Calculated properties

crystal  space group  case  method  result  measured
A15 V3Si  Pm-3n  -  PET-OMAD-S (machine-learned potential)  lowest optical phonon at the zone centre (negative if imaginary) 187.4 cm⁻¹  -
Lu2AgTl  Fm-3m  at 1.5 GPa  PET-MAD-S 1.6 (machine-learned potential)  lowest optical phonon at the zone centre (negative if imaginary) 76.39 cm⁻¹  -
ordered Cd0.5Zn0.5S0.5Se0.5  P3m1  uniaxial [0001] strain of -1.6%  DFT (LDA)  lowest optical phonon at the zone centre (negative if imaginary) 42.30 cm⁻¹  -
V4CN3  Pm-3m  -  PET-OMat-S (machine-learned potential)  lowest optical phonon at the zone centre (negative if imaginary) -181.0 cm⁻¹  -
cassiterite (SnO2)  -  uniaxial [001] strain of +1%  rigid-ion Morse (force field)  lowest optical phonon at the zone centre (negative if imaginary) 171.5 cm⁻¹  -
Ni2Ga2N  P4/mmm  -  SevenNet-0 (machine-learned potential)  lowest optical phonon at the zone centre (negative if imaginary) -33.87 cm⁻¹  -
In2GaP3  I-4m2  -3% biaxial strain in (001), no Poisson relaxation  DFT (PBEsol)  lowest optical phonon at the zone centre (negative if imaginary) 52.65 cm⁻¹  -
cubic Li3Bi  Fm-3m  uniaxial [111] strain of -1.5%  PET-OMat-S (machine-learned potential)  lowest optical phonon at the zone centre (negative if imaginary) 150.8 cm⁻¹  -
Li2SrTa2S7  I4/mmm  -  PET-OMAD-S (machine-learned potential)  lowest optical phonon at the zone centre (negative if imaginary) -86.80 cm⁻¹  -
BP  -  sheet  GFN1-xTB (tight binding)  lowest optical phonon at the zone centre (negative if imaginary) -232.3 cm⁻¹  -
beta-Si3N4  -  at a pressure of 4 GPa  PET-MAD-S 1.6 (machine-learned potential)  lowest optical phonon at the zone centre (negative if imaginary) 176.8 cm⁻¹  -
CuAlO2  P4/mmm  -  PBE+D3(BJ)  lowest optical phonon at the zone centre (negative if imaginary) -336.6 cm⁻¹  -
wurtzite BAs  P63mc  -  DFT (PBEsol)  lowest optical phonon at the zone centre (negative if imaginary) 130.2 cm⁻¹  -
Ga3AlAs4  Cm  +0.5% biaxial strain in the (001) plane  GFN1-xTB (tight binding)  lowest optical phonon at the zone centre (negative if imaginary) 45.81 cm⁻¹  -
Cs2Pt3S2Se2  Fmm2  uniaxial [100] strain of -1.5%  SevenNet-l3i5 (machine-learned potential)  lowest optical phonon at the zone centre (negative if imaginary) 38.01 cm⁻¹  -
PbZrO3  P4mm  -  DFT (PBE)  lowest optical phonon at the zone centre (negative if imaginary) -51.37 cm⁻¹; mean electronic relative permittivity 6.017  PbZrO3 (Pbam): electronic permittivity = 4.8